DFT results

At the r2SCAN+rVV10 level, a surface Ta atom (bonded to 5 N, and to Si of the adsorbate; 0.6 Å below the adsorbate-free surface's top heavy atom) beside intact adsorbed SiCl4 on clean cubic TaN(100) in a distorted geometry (coverage 0.65 per nm²) (remark: the thin slab distorts; the surface is metastable, as it has a lower form; partly dissociated, with a bond stretched by over 18%; at best metastable, as a reacted form is lower) shows a min. Ta-N bond distance of 2.16 Å, a length of the longest tantalum–nitrogen bond of 2.34 Å and a Ta(surface)-Si(adsorbate) bond distance of 2.80 Å.
According to r2SCAN+rVV10, a Ta atom (bonded to 4 N, and to Mo of the surface) of intact adsorbed Ta(NtBu)(NEt2)3 on clean (110) surface of molybdenum (coverage 0.65 per nm²) has a min. Ta-N bond distance of 2.02 Å, a length of the longest tantalum–nitrogen bond of 2.33 Å, a Ta(adsorbate)-Mo(surface) bond distance of 2.72 Å and a Δz above the uppermost heavy atom of the adsorbate-free surface of 2.4 Å.